K$_{2}$Sc$_{2}$O$_{2}$TeS (Pmm2, orthorhombic) by DFT (PBEsol) -> ΔE$_{f}$ -1.88 eV atom⁻¹
Cs$_{2}$SrTe$_{2}$O$_{8}$ (R-3m, rhombohedral) by MS0 (remark: doubtful) -> reciprocal of the direction-averaged inverse hole effective mass 8.249 m₀
Ca$_{2}$Se$_{3}$ (P-1, triclinic) by hybrid DFT (HSE06) -> ΔE$_{f}$ -1.61 eV atom⁻¹
ScB2 (Cmcm) by SCAN+rVV10 -> DOS near E$_{F}$ (about ±0.2 eV) 0.460 states/eV per atom
Ta3WS6 (R3) by DFT (r2SCAN) -> DOS near E$_{F}$ (about ±0.2 eV) 0.511 states/eV per atom
TiMnIrRu (P-43m, cubic) by hybrid DFT (HSE06) (remark: doubtful: it includes the strain energy of another functional's geometry) -> ΔE relative to the F-43m configuration -18.78 meV per atom
AgBa$_{2}$Fe$_{2}$N$_{3}$ (Cc, monoclinic) by MACE-MPA-0 (machine-learned potential) -> ΔE$_{f}$ -0.33 eV atom⁻¹
rocksalt strontium monoxide (Fm-3m, cubic), +1% (110) biaxial strain by PET-OMAD-S (machine-learned potential) -> energy difference ΔE with respect to the unstrained lattice 1.848 meV per atom, ⟨σ$_{∥}$⟩ (tension positive) 1.746 GPa
LiInGeS$_{4}$ (I-4, tetragonal) by GAM -> ΔE$_{f}$ -0.62 eV atom⁻¹
Fe$_{5}$Co$_{4}$Pt (P4/mmm, tetragonal), +1.2% strain applied along the [001] axis by PET-OMat-S (machine-learned potential) -> volume 12.0 Å3/atom
Sr$_{2}$TaNO$_{3}$ (Immm, orthorhombic), +1.5% (001) biaxial strain by RS-DDH -> theoretical band-gap energy 1.86 eV
CdPt$_{2}$Al (P4/mmm, tetragonal) by DFT (PBEsol) -> Θ$_{D}$ (elastic) 262.3 K